DFT results

| crystal | space group | functional | remark | electron effective mass [electron masses] |
|---|---|---|---|---|
| Zn₄SSe₂Te | Pmm2 | r2SCAN meta-GGA | - | 0.14 |
| SnGe₅N₈ | F4̄3m | DFT-LDA | - | 0.32 |
| K₂LiF₃ | C2/c | mBJ | - | 0.72 |
| Ag₃C₃N₃Te₂S | Cm | r2SCAN meta-GGA | - | 0.40 |
| MgCdZn₂S₄ | P3m1 | r2SCAN meta-GGA | - | 0.21 |
| LiScNiPb | F4̄3m | r2SCAN meta-GGA | - | 1.07 |
| CaLu₂O₄ | Fd3̄m | AM05 | - | 0.40 |
| Ba₂MgSeO₆ | Fm3̄m | r2SCAN meta-GGA | - | 0.33 |
| Ag₂SnSSe₂ | Cmc2₁ | r2SCAN meta-GGA | doubtful: the gap is so narrow that the bands may be inverted | 0.07 |
| Li₂Mg₂SbBi | P4mm | GGA-PBEsol | doubtful | 0.74 |
| RbKSe | P4/nmm | GGA-PBEsol | - | 0.27 |
| LuSb₂O₄Cl | P4/mmm | LDA (VWN) | - | 0.26 |
| In₃Ga₃PAs₅ | Pmm2 | mTASK | - | 0.06 |
| Sc₇AlN₈ | Cmmm | r2SCAN+rVV10 | doubtful | 0.26 |
| BaCdS₂ | R3̄m | rMS-RPBEl | - | 0.44 |
| BeCuF₄ | P2₁/c | GGA-PBEsol | doubtful: two programs disagree under PBEsol | 6.01 |